crystal & space group & case & theory & remark & relaxed W$_{sep}$ (total for the two surfaces) [J/m²] \\
\hline
Mo & Im$\bar{3}$m, No. 229 & cleavage along a (100) plane doped with Ag at Mo sites, 2.52 Ag atoms/nm² (1 per 4 primitive surface cells), charge-neutral supercell, cleaved between atomic layers 1.58 Å apart & RPBE on rescaled r2SCAN geometries & not checked against measurements; may be of another magnetic state & 4.83 \\
Ru & P6$_{3}$/mmc, No. 194 & cleavage along a (0001) plane doped with Ga at Ru sites, 3.95 Ga atoms/nm² (1 per 4 primitive surface cells), charge-neutral supercell, cleaved between atomic layers 2.13 Å apart & DFT-r2SCAN & not checked against measurements; r2SCAN probably overstates the clean faces' magnetism & 4.89 \\
Ir & Fm$\bar{3}$m, No. 225 & cleavage along a (111) plane doped with Zr at Ir sites, 3.91 Zr atoms/nm² (1 per 4 primitive surface cells), charge-neutral supercell, cleaved between atomic layers 2.22 Å apart & DFT-r2SCAN & not checked against measurements & 4.82 \\